Calculated properties

r2SCAN with spin–orbit coupling run on monoclinic YTa3N6 [P2_1/m] (remark: The undoped crystal's own electrons and holes change the coefficient by 10 μV/K or more up to 10¹⁹ per cm³ at 900 K, and the second set's often at heavier doping and lower temperature too. Those values hang on the gap, and on giving electrons and holes the same relaxation time. r2SCAN usually makes a gap too narrow. HSE06 gives these bands a gap of 1.29 eV) finished: electrical conductivity per relaxation time σ/τ of the undoped material in its most conductive direction at 600 K = 0.0032 ×10¹⁸ per Ω m s, electrical conductivity per relaxation time σ/τ of the undoped material in its most conductive direction at 900 K = 0.082 ×10¹⁸ per Ω m s, intrinsic conductivity per relaxation time σ/τ at 600 K along the second most conductive axis = 0.0025 ×10¹⁸ per Ω m s, intrinsic conductivity per relaxation time σ/τ at 900 K along the second most conductive axis = 0.061 ×10¹⁸ per Ω m s, smallest eigenvalue of the σ/τ tensor at zero doping and 600 K = 0.0010 ×10¹⁸ per Ω m s, smallest eigenvalue of the σ/τ tensor at zero doping and 900 K = 0.025 ×10¹⁸ per Ω m s
r²SCAN run on CuAl3As2Se2 [P-4m2] finished: Frohlich mass (hole) = 0.91 m0, Frohlich mass (electron) = 0.63 m0
r2SCAN with spin–orbit coupling run on orthorhombic ScSnSe3 [Cmc2_1] (remark: The undoped crystal's own electrons and holes change the coefficient by 10 μV/K or more up to 10²¹ per cm³ at 300 K, up to 10²¹ at 600 K and up to 10²¹ at 900 K, and the second set's often at heavier doping and lower temperature too. Those values, of which some even have their sign reversed, hang on the overlap, and on giving electrons and holes the same relaxation time. r2SCAN can close a real gap. HSE06 gives these bands no gap) finished: σ/τ (undoped, 300 K) = 120 ×10¹⁸ per Ω m s, σ/τ (undoped, 600 K) = 120 ×10¹⁸ per Ω m s, σ/τ (undoped, 900 K) = 120 ×10¹⁸ per Ω m s
r²SCAN run on monoclinic Ga2Se2S [Cc], evaluated at temperature T = 600 K finished: frequency below which phonons contribute 50% of κL in 100 nm grains = 40 1/cm, frequency below which phonons contribute 90% of κL in 100 nm grains = 106 1/cm
r²SCAN run on orthorhombic Mn3Sn2 [Pnma], evaluated at temperature T = 600 K finished: force from third-order IFCs as % of that from second-order IFCs at classical thermal displacements = 26, four-phonon share of heat-carrying phonon scattering in per cent = 9, tunnelling contribution as a percentage of thermal conductivity = 21
r²SCAN run on rhabdophane-type SmPO4 [P6_422] (remark: 4f levels left out) finished: E_hull = 28 meV/atom, mass density = 4.53 g/cm^3
r2SCAN+U with spin–orbit coupling run on rhombohedral Ca4NiO6 [R-3c], hole transport (remark: The holes are so heavy that they may hop rather than move in bands, which the calculation assumes) finished: maximum S²σ/τ at 300 K = 11 ×10¹⁰ W/(m K² s), maximum S²σ/τ at 600 K = 13 ×10¹⁰ W/(m K² s), maximum S²σ/τ at 900 K = 14 ×10¹⁰ W/(m K² s)
r²SCAN run on orthorhombic MgPdPt2O6 [Cmmm] finished: pressure derivative of the highest mode frequency = 5.2 cm-1/GPa, Grueneisen coefficient of the highest-lying vibrational mode = 1.47, smallest Gruneisen parameter of phonon modes at 50 cm-1 and above = 0.5, incompressibility = 207 GPa
r²SCAN run on α-Mg2V2O7 finished: conduction-band Fröhlich electron–phonon coupling constant = 8.59, average LO phonon energy = 78 meV
r²SCAN run on melilite-type Sr2ZnGe2O7 (remark: signs depend on the cell's orientation) finished: piezoelectric coefficient e14 = 0.13 C/m², piezoelectric coefficient e36 = -0.04 C/m²
HSE06 with spin–orbit coupling run on tetragonal Cu2MgSnSe4 [P-42m], conduction-band electrons finished: thermoelectric power at 600 K and a carrier density of 1e+18 cm⁻³ = -317 μV K⁻¹, thermoelectric power at 600 K and a carrier density of 1e+19 cm⁻³ = -204 μV K⁻¹, thermoelectric power at 600 K and a carrier density of 1e+20 cm⁻³ = -80 μV K⁻¹
r2SCAN with spin–orbit coupling run on PbZrS3 [Pnma], electrons finished: thermoelectric power at 900 K and a carrier density of 1e+18 cm⁻³ = -733 μV K⁻¹, thermoelectric power at 900 K and a carrier density of 1e+19 cm⁻³ = -535 μV K⁻¹, thermoelectric power at 900 K and a carrier density of 1e+20 cm⁻³ = -337 μV K⁻¹, thermoelectric power at 900 K and a carrier density of 1e+21 cm⁻³ = -143 μV K⁻¹
r²SCAN run on orthorhombic LuCuS2 [Pnma] finished: low-frequency dielectric constant = 14.4
r²SCAN run on monoclinic BiGa2Al(BO3)4 [C2] finished: average on-site force constant of Bi = 190 N/m, average on-site force constant of Ga = 285 N/m, average on-site force constant of Al = 278 N/m, average on-site force constant of B = 619 N/m, average on-site force constant of O = 353 N/m
HSE06 with spin–orbit coupling run on Sn5O6 [P21/c], holes finished: thermoelectric power at 600 K and a carrier density of 1e+18 cm⁻³ = 661 μV K⁻¹, thermoelectric power at 600 K and a carrier density of 1e+19 cm⁻³ = 464 μV K⁻¹, thermoelectric power at 600 K and a carrier density of 1e+20 cm⁻³ = 270 μV K⁻¹, thermoelectric power at 600 K and a carrier density of 1e+21 cm⁻³ = 95 μV K⁻¹
r2SCAN+rVV10 run on monoclinic YAlSe3 [Pm] finished: square root of the a-axis mean-square displacement of Y at 298 K = 0.143 angstrom, Y rms displacement from equilibrium along b, ⟨u_b²⟩^(1/2), at 298 K = 0.088 angstrom, r.m.s. amplitude of thermal vibration of Y along the c-axis at T = 298 K = 0.102 angstrom, square root of the a-axis mean-square displacement of Al at 298 K = 0.122 angstrom, Al rms displacement from equilibrium along b, ⟨u_b²⟩^(1/2), at 298 K = 0.102 angstrom, r.m.s. amplitude of thermal vibration of Al along the c-axis at T = 298 K = 0.117 angstrom
r²SCAN run on Ni2NbAl [Fm-3m] finished: average vibrational frequency of the nickel atoms = 118 1/cm, average vibrational frequency of the niobium atoms = 179 1/cm, average vibrational frequency of the aluminum atoms = 291 1/cm
r²SCAN run on cubic TiMnCoSi [F-43m] finished: average vibrational frequency of the titanium atoms = 289 1/cm, average vibrational frequency of the manganese atoms = 280 1/cm, average vibrational frequency of the cobalt atoms = 244 1/cm, average vibrational frequency of the silicon atoms = 332 1/cm
r²SCAN run on MgSe2 [Pnnm] finished: vibrational free energy at 50 K = 31 meV/atom, vibrational free energy at 100 K = 26 meV/atom, vibrational free energy at 200 K = 7 meV/atom, vibrational free energy at 298 K = -24 meV/atom, vibrational free energy at 600 K = -160 meV/atom, vibrational free energy at 1000 K = -401 meV/atom
r²SCAN run on cubic Ge3Sb4O12 [I-43d] finished: low-frequency dielectric constant = 10.8
r2SCAN+rVV10 run on orthorhombic Cs3Fe2S4 [Pnma], evaluated at temperature T = 300 K finished: median mean free path Λ of thermal energy carriers = 3.5 nm, median phonon group velocity (heat-carrying modes) = 1.4 km/s, median relaxation time τ of the heat carriers = 4.0 ps
r²SCAN run on B2 HfCo [Pm-3m] finished: pressure derivative of the highest mode frequency = 2.4 cm-1/GPa, Grueneisen coefficient of the highest-lying vibrational mode = 2.00, smallest Gruneisen parameter of phonon modes at 50 cm-1 and above = 2.0, incompressibility = 151 GPa
r²SCAN run on cubic Mg6ZrO8 [Fm-3m], evaluated at temperature T = 600 K finished: force from third-order IFCs as % of that from second-order IFCs at classical thermal displacements = 20, four-phonon share of heat-carrying phonon scattering in per cent = 11, tunnelling contribution as a percentage of thermal conductivity = 19
PBEsol on HSE06 bands with spin–orbit coupling run on CdI2-type ZrSe2, hole transport finished: DOS effective mass including valley degeneracy at 300 K = 0.62 m0, 300 K effective density of states of the band = 1.2 ×10¹⁹ per cm³, modeled Seebeck coefficient at a carrier concentration of 1 × 10¹⁸ cm⁻³ and 300 K = 430 μV K⁻¹, modeled (S²σ)_max at 300 K = 9.3 μW/(cm K²), high-frequency dielectric constant ε∞ = 11.9, low-frequency dielectric constant ε(0) = 64.5